DFT results

Within Boltzmann equation in PET-MAD, on a structure that the potential relaxed and DFT didn't, La<sub>2</sub>CuCdPO<sub>2</sub>Se (P4/nmm) (temperature: 300) is found to have a mean lattice thermal conductivity at 300 K by the Boltzmann equation in a learned potential of 2.60 W/(m K), a lattice thermal conductivity in its best direction at 300 K by the Boltzmann equation in a learned potential of 3.52 W/(m K), a lattice thermal conductivity in its worst direction at 300 K by the Boltzmann equation in a learned potential of 0.75 W/(m K), a ratio of the best direction's lattice thermal conductivity to the worst's at 300 K by the Boltzmann equation in a learned potential of 4.69, a mean lattice thermal conductivity with one isotope of each element at 300 K by the Boltzmann equation in a learned potential of 2.62 W/(m K) and a mean width of the phonons, as a share of their frequency, at 300 K by the Boltzmann equation in a learned potential of 6.70 %.